HCl/hydroxylated m-ZrO2(001), θ(HCl) = 1.9 nm⁻², bridging OH before adsorption 7.5 nm⁻², simulation cell with a 1.07 nm² cross-section parallel to the surface | rev-vdW-DF2//r2SCAN+rVV10 | E_vac(modified) − E_vac(unmodified), each relative to the potential deep in the slab: 0.51 eV
Ga_i near the a-Al2O3/a-InGaZn4O7 interface, located 1.0 Å inside the amorphous InGaZn4O7 layer from interface 1, coordinated by 5 O at charge +3 and by 3 O + 1 Zn at charge +1 | HSE06 hybrid DFT (remark: one site in one model; one charge is only metastable; includes a wider rearrangement of the stack; the defect moves or rebonds away from this site; this method missed its lab check; includes rebonding) | Franck–Condon (vertical) transition level from charge +2 to +3, above Ev of a-InGaZn4O7: 0.34 eV | E_relax after vertical transition (+2 → +3): 3.44 eV | mass-weighted displacement ΔQ between charge states +3 and +2: 14.4 amu^½ Å
gaseous SiF2ClBr, name: bromochlorodifluorosilane | G0W0@ωB97X-D3(BJ)//ωB97X-D3(BJ) | vertical ionization energy from occupied level 7 (counted from the HOMO, degenerate levels as one): 16.7 eV | vertical ionization energy from occupied level 8 (counted from the HOMO, degenerate levels as one): 17.6 eV | vertical ionization energy from occupied level 9 (counted from the HOMO, degenerate levels as one): 18.4 eV
W2N (space group I41/amd), freestanding 0.39-nm-thick (001)-oriented thin film, 6 atomic layers, W termination top and bottom, bulk-truncated d12(W–N) = 0.14 Å | RPBE on rescaled r2SCAN geometries (remark: this method missed its lab check on elements' work functions) | Φ: 3.38 eV
AlSc (space group Pm-3m), freestanding 2.39-nm-thick (110)-oriented thin film, 10-atomic-layer-thick film | r2SCAN meta-GGA | geometry-optimised interlayer separation (layers 1 and 2 from the top): 2.402 Å | geometry-optimised interlayer separation (layers 2 and 3 from the top): 2.439 Å | geometry-optimised interlayer separation (layers 3 and 4 from the top): 2.365 Å
Hf substituted for one Si atom in the top plane of the Si-terminated C49-TiSi2(021) surface, axes labelled so that a < c < b | rev-vdW-DF2 (remark: the real surface would probably be partly covered by its own adatoms; metastable, as the impurity lies lower away from the site) | Hf height above the topmost atoms of the clean surface: 0.36 Å | Hf offset from the lattice site: 0.56 Å | Hf–Si NN distance: 2.62 Å | Hf–Ti NN distance: 2.80 Å | Hf Bader charge: 0.60 e | maximum displacement of the host atoms: 0.20 Å
InGaZnO4 quenched into the amorphous state at 3 K ps⁻¹, mean spectrum of 8 random O atoms, sample 6, generated by quenching, no defect introduced, smeared by 1 eV, energy axis anchored to the peak position measured for ZnO | r2SCAN with half a core hole (remark: such values missed their lab check; a learned potential made the glass) | oxygen K-edge photoabsorption onset (defined by σ reaching 0.25 Mb): 531.94 eV | E_centroid (O K-edge XAS, 528–548 eV): 538.79 eV | oxygen K-shell absorption peak energy Ep (only peak): 537.6 eV
GaN, complex formed by a Ca atom occupying a Ga lattice site and a Zn atom occupying a Ga lattice site (CaGa–ZnGa), q = -1, S = 1/2, approximate Cs symmetry | HSE06 hybrid DFT | total calcium spin population: 0.04 electrons | total gallium spin population: -0.01 electrons | total nitrogen spin population: 0.96 electrons | total zinc spin population: 0.01 electrons
amorphous HfO2 with 6.7 OH per nm², I atom (bonded to Ti; accepting 2 H bonds from O; one of 3 alike) of intact adsorbed TiI4, coverage 0.84 per nm² | r2SCAN ΔSCF on r2SCAN+rVV10 geometries (remark: its lab check passed, but had no case like this; one small patch, and a learned potential made the glass) | I 3d5/2 core ionization energy (relative to the vacuum level of the surface with no adsorbate, calibrated using one experimental peak): 623.56 eV
(CH3)3CNH2 adsorbed on the Ir(111) surface with 1.9 preadsorbed Cp ligands per nm², 1.61 nm² of surface per periodic cell | rev-vdW-DF2 (remark: the layer has a lower arrangement that the search missed) | minimum bond length from adsorbed-species nitrogen to surface iridium: 2.19 Å | d_max(C-C) within the adsorbate: 1.54 Å | d_C–N of the adsorbed species: 1.51 Å
adsorbed C2H5 on Ru(0001) with preadsorbed CH2CHCHCH2 at 2.0 per nm², 1.02 nm² of surface per periodic cell | rev-vdW-DF2 | net QTAIM charge on the adsorbate: -0.31 e | change in surface work function after adsorption: -0.22 eV | maximum harmonic vibrational wavenumber of the adsorbate: 3009 1/cm
Cu (space group Fm-3m), magnesium as a solute on the (111) face, non-reconstructed (557) slab, (100)-type close-packed steps, terraces 12.4 Å across, Mg_ad in a terrace hcp site, line density 1/(7.6 Å) parallel to the step | DFT (PBEsol) | height h above the ideal (unrelaxed) terrace: 2.01 Å | d_min(Mg-Cu): 2.54 Å
amorphous In-Ga-Zn-O (In:Ga:Zn = 1:3:6), Zn atom (bonded to 4 O; 1.82 Å from the defect) at an O vacancy (charge +2; the missing O was bonded to 1 Ga and 2 Zn; nearest metals Zn at 1.8 Å, Ga at 2.4 Å, Zn at 2.5 Å, Zn at 2.7 Å and Ga at 2.8 Å) | r2SCAN meta-GGA (remark: not checked against measurements; a learned potential made the glass; includes a lasting rearrangement of the glass; without the cell's charged background, about 0.2 eV higher per unit of positive charge; with the core hole its sign may differ) | initial-state chemical shift of the Zn 1s binding energy from its mean in the defect-free film: 0.80 eV | Zn 1s BE shift (initial state only, same atom, defective minus pristine): 0.20 eV
ferroelectric o-phase (Pca21) HfO2 (111) layer between two grounded Ru (0001) contacts, 6 cation planes thick, hcp Ru strained to fit the film, abrupt single-domain model, polarization counted from cubic fluorite, with 1/2 O added and 1/2 H added for each outermost cation at its top interface, polarized away from the top interface | LDA on r2SCAN+rVV10 geometries (remark: not checked against measurements; includes any change in the interface's reconstruction) | interface hydroxylation energy per OH relative to the stoichiometric interface, from O2 and H2 at 0 K, uncorrected: -3.25 eV per OH added
tetragonal TiBaO3 (space group P4mm), Mn atom occupying a Ba lattice site (MnBa) | HSE06 hybrid DFT (remark: the perfect host is probably unstable at 0 K; a charge may not be stable; this method missed its lab check) | lowest stable defect charge state: -1 e
gas-phase reaction Ru(C2H5)(C5H5)(CO)2 + CH3CH2OH → Ru(CH3CH2O)(C2H5)(CO)2 + C5H6 | transition-state theory with Eckart tunneling on ωB97M-V//ωB97X-D3(BJ) (remark: this method missed its lab check on rates) | log10 of the reaction efficiency k/k_coll at 100 °C in the high-pressure limit: -24.8 | log10 of the reaction efficiency k/k_coll at 200 °C in the high-pressure limit: -20.8 | log10 of the reaction efficiency k/k_coll at 300 °C in the high-pressure limit: -18.2 | log10 of the reaction efficiency k/k_coll at 400 °C in the high-pressure limit: -16.4
surface-hydroxylated anatase TiO2(001) (4.7 OH_t/nm²), O atom (in ClMoO2; bonded to Mo, and to Ti of the surface) of the adsorbed product of the step O-H* + MoO2Cl2 → O-MoO2Cl* + HCl, adsorbed at an areal density of 0.78/nm² | r2SCAN+rVV10 (remark: the real surface's full reconstruction is left out; the product may have lower forms) | Δz above the uppermost heavy atom of the adsorbate-free surface: 0.4 Å
third transition state in the aqueous cleavage of the Si-Si bond of Si(OH)3-SiH2CH3 (a cluster model of carbon-doped silicon) by F⁻, 3 further explicit waters, etchant at 1 mol/L, associative path; at this point: H transfer | ωB97M-V/SMD//B3LYP-D4 | intrinsic atomic orbital (IAO) charge on the Si center: 1.97 e | intrinsic atomic orbital (IAO) charge of the departing silicon: 0.14 e
missing O atom near the interface of noncrystalline Al2O3 with the β-Ga2O3(-201) surface, within a-Al2O3, 3.1 Å beyond interface 1, first shell of 3 Al | HISS (remark: one site in one model; a metastable level in HSE06; the same calculation in HSE06 missed its lab check) | thermodynamic transition level ε(+1/0) relative to the β-Ga2O3 VBM: 5.17 eV
Ni(CH2CHCH2)2* → Ni(CH2CHCH2)(CH2CHCH)* + H* on the Al-terminated Ni2Al3(10-11) surface | harmonic transition-state theory on optB88-vdW//rev-vdW-DF2 (remark: the same calculation in rev-vdW-DF2 missed its lab check on barriers) | lg(k_fwd/s⁻¹) at 200 °C: 5.7 | lg(k_fwd/s⁻¹) at 300 °C: 6.9 | lg(k_fwd/s⁻¹) at 400 °C: 7.8 | log10(k_rev/s⁻¹) at 300 °C, per site at unit coverages: 1.0 | base-10 logarithm of the reactive sticking coefficient at 300 °C: 0.0
diffusion of the interstitial Cu along the Σ13 (31-40) twin boundary in WC-type TaN | DFT (PBEsol) (remark: not checked against measurements; a path might leave an antisite behind) | excess migration barrier over bulk for the easiest direction: -1.86 eV | migration barrier in the easiest direction minus the bulk's, plus the segregation energy: -7.35 eV
amorphous In-Ga-Zn-O (In:Ga:Zn = 1:1:2), Zn atom (neighbours O at 2.02, 2.07, 2.09, 2.09 and 2.31 Å; nearest metal Zn at 2.79 Å), quenched, defect-free, sample ID 8 | LAK ΔSCF on r2SCAN geometries (remark: not checked against measurements; a learned potential made the glass) | Zn 2p core-level binding energy shift relative to the Zn average in the defect-free film: 0.19 eV
Si–Si bond scission in SiH3-SiH3 (Si cluster model) by aqueous OH⁻, 2 extra explicit H2O, [etchant] = 1 M, associative pathway | ωB97M-V/SMD//B3LYP-D4 (remark: this method missed its lab check) | ΔE_elec of the product complex vs. separated reactants: -128.6 kJ/mol
a-InGaO (In:Ga = 1:5), O atom (bonded to 1 In and 2 Ga; to 1 In and 3 Ga without the defect; 2.90 Å from the defect) at an O vacancy holding one H (charge -1; as H on metal; the missing O was bonded to 3 Ga; nearest metals Ga at 2.0 Å, Ga at 2.2 Å, Ga at 2.2 Å, Ga at 3.4 Å and In at 3.5 Å) | r2SCAN meta-GGA (remark: not checked against measurements; a learned potential made the glass; it may ionize in a larger cell; metals trap two of the electrons, and in HSE06 such forms are almost never as stable as charge +1; without the cell's charged background, about 0.2 eV higher per unit of positive charge; with the core hole its sign may differ) | initial-state chemical shift of the O 1s binding energy from its mean in the defect-free film: 0.27 eV | O 1s BE shift (initial state only, same atom, defective minus pristine): -0.26 eV